We ran r²SCAN on NdB2C (R-3m, no. 166) (remark: 4f moments left out) and found that its net moment is 0.00 μB per atom. When MgTe (Fm-3m) is calculated with HSEsol, the net moment is 0.00 μB per atom. We ran r²SCAN on LuTaP2 (P63/mmc, no. 194) and found that its net moment is 0.00 μB per atom. When body-centered cubic sulfur(VI) fluoride is calculated with rev-vdW-DF2, the net moment is 0.00 μB per atom. We ran r²SCAN on Hf2ZrN (Cmmm, no. 65) and found that its net moment is 0.00 μB per atom. We ran r²SCAN on Tc2GaAlSi2 (P4mm) and found that its net moment is 0.00 μB per atom. When CuSn2SbTe4 (R3m, no. 160) is calculated with r²SCAN, the net moment is 0.00 μB per atom. We ran r²SCAN on LiMgAlP2 (I-4) and found that its net moment is 0.00 μB per atom.